Computed values

NbPd intermetallic, (100) slab, about 9 Å thick (on the ordered crystal's own axes), with V for the outermost Nb by HSE06 (remark: doubtful) → work function 3.91 eV
Pd2Au2Ag3 intermetallic (C2/m, monoclinic), (100) surface plane, 8.8 Å film by MS-B86bl (remark: doubtful) → work function 4.33 eV
LaCoAl (C2/m), (010) surface, 6.6 Å film by r2SCAN → work function 3.24 eV
PtB (platinum boride) (I4/mmm, tetragonal), (100) surface plane, 9.5 Å film by HSE06 → work function 5.13 eV
Ti5TaCo6 intermetallic (Cmmm, orthorhombic), (010) surface plane, 18.8 Å film by PBEsol → work function 4.15 eV
Cs2HgF6 (cesium mercury fluoride) (Fm-3m, cubic), (110) surface plane, 6.4 Å film by mBEEF → work function 7.65 eV
Ti2Sn3S6Se4 (C2/m, monoclinic), nanosheet, 2 layers by LDA (remark: doubtful) → work function 6.19 eV
TiCoAs (titanium cobalt arsenide) (Pnma, orthorhombic), (010) surface plane, 7.3 Å film by vdW-DF-cx → work function 4.44 eV